DFT results

Formula, Space group, Theory, Remark, Result, measured
AgRhS2, P21/m, r2SCAN+rVV10, -, theoretical least direct gap 1.15 eV, -
Cd2Sn2As3P, C2, r2SCANh, -, theoretical least direct gap 0.59 eV; theoretical band gap with spin-orbit coupling 0.54 eV; density 5.44 g/cm³; energy above competing phases 2 meV/atom, -
Ca3PbSe4, "Pmmm, orthorhombic", HSEsol, -, theoretical least direct gap 2.48 eV; theoretical band gap with spin-orbit coupling 1.80 eV; density 5.07 g/cm³; energy above competing phases 14 meV/atom, -
Gd2Ge2O7, "P1, triclinic", DFT-HSE06, -, theoretical least direct gap 5.21 eV, -
Cd2GeO4, "Imma, orthorhombic", DFT-HSE06, -, theoretical least direct gap 1.98 eV; theoretical band gap with spin-orbit coupling 1.92 eV; density 6.79 g/cm³; energy above competing phases 111 meV/atom, "Cd2GeO4 (amorphous): optical gap = 3.4 eV; Cd2GeO4 (olivine, Pnma): density = 6.4 g/cm³ (direct density measurement)"
CuZnMoO5, C2/m, r2SCAN+U, -, theoretical least direct gap 1.95 eV, -
K2SrTi10O22, "Cm, monoclinic", r2SCANh, -, theoretical least direct gap 4.30 eV; theoretical band gap with spin-orbit coupling 4.07 eV; density 3.79 g/cm³; energy above competing phases 8 meV/atom, -
S4N4, "I-42m, tetragonal", DFT-HSE06, -, theoretical least direct gap 3.00 eV, -
AlVO3, R-3, r2SCAN+U, -, theoretical least direct gap 1.45 eV, -
MnVO4, "Cmcm, orthorhombic", r2SCAN+U, -, theoretical least direct gap 0.45 eV, -
Hf3SnO8, "P2, monoclinic", DFT-HSE06, -, theoretical least direct gap 5.65 eV; theoretical band gap with spin-orbit coupling 5.52 eV; density 8.90 g/cm³; energy above competing phases 31 meV/atom, -
Cu2HgSiSeS3, "Cm, monoclinic", DFT-HSE06, -, theoretical least direct gap 1.39 eV, -
SiS2-type BeCl2, -, HSE06+D3, -, theoretical least direct gap 8.11 eV; density 2.04 g/cm³; energy above competing phases 13 meV/atom, density = 1.9 g/cm³ (orthorhombic)
high-temperature clinoenstatite (MgSiO3), C2/c, DFT-HSE06, -, theoretical least direct gap 6.78 eV, "MgSiO3 (enstatite, Pbca): band gap = 8.8 eV (300 K, normal-incidence specular reflectance)"
HfB2O5, P21/c, r2SCAN0, -, theoretical least direct gap 7.58 eV; density 6.96 g/cm³; energy above competing phases -35 meV/atom, -
B1 SrO, -, DFT-HSE06, -, theoretical least direct gap 4.89 eV; theoretical band gap with spin-orbit coupling 4.77 eV, "smallest direct gap = 5.79 eV (NaCl type, single crystal, 2 K, direct gap at X point), band gap = 5.8 eV"
BaAg2GeS4, "I-42m, tetragonal", DFT-HSE06, -, theoretical least direct gap 2.08 eV, -
cubic GeTe, Fm-3m, DFT-HSE06, -, theoretical least direct gap 0.42 eV, -
Sc2TeSe2, "Immm, orthorhombic", HSE06+D3, -, theoretical least direct gap 1.96 eV; density 4.95 g/cm³; energy above competing phases 50 meV/atom, -
ZnAlPS, "R3m, rhombohedral", r2SCANh, -, theoretical least direct gap 3.19 eV; density 3.22 g/cm³; energy above competing phases -7 meV/atom, -
LaAgTiO4, "P4/nmm, tetragonal", r2SCAN+U, -, theoretical least direct gap 2.23 eV, -
LiHgPO4, "P-421m, tetragonal", r2SCANh, -, theoretical least direct gap 4.10 eV; density 5.90 g/cm³; energy above competing phases -4 meV/atom, -
Ga2GeSe, I-42d, DFT-HSE06, -, theoretical least direct gap 1.20 eV; theoretical band gap with spin-orbit coupling 1.09 eV, -
LiPmTe2, "R-3m, rhombohedral", DFT-HSE06, 4f levels left out, theoretical least direct gap 2.64 eV; theoretical band gap with spin-orbit coupling 1.11 eV, -